| compound | space group | method | formation energy [eV/atom] |
|---|---|---|---|
| orthorhombic Sc$_3$B$_4$ | No. 71 | r²SCAN | -0.71 |
| triclinic C$_{15}$H$_{11}$NO$_4$ | No. 2 | r2SCAN+rVV10 | -0.28 |
| orthorhombic CoNi$_2$ | No. 62 | r²SCAN | -0.01 |
| monoclinic Cd$_3$PI$_2$Br | No. 6 | r2SCAN+rVV10 | -0.56 |
| monoclinic Y$_4$RhGa | No. 15 | r²SCAN | -0.55 |
| K2LaCdF8 | Pmmm | r²SCAN | -3.09 |
| trigonal PbRhPuO$_6$ | No. 163 | r²SCAN | -1.74 |
| tetragonal KTl$_2$InF$_6$ | No. 87 | r²SCAN | -2.54 |
| HfFeGe2 | P4/nmm | r²SCAN | -0.41 |
| trigonal Ba$_3$MnPu$_2$O$_9$ | No. 150 | r2SCAN+U | -3.05 |
| triclinic Fr$_3$BiO$_4$ | No. 2 | r2SCAN+rVV10 | -1.40 |
| monoclinic Ba₃AuN | P2₁/m | r2SCAN+rVV10 | -0.60 |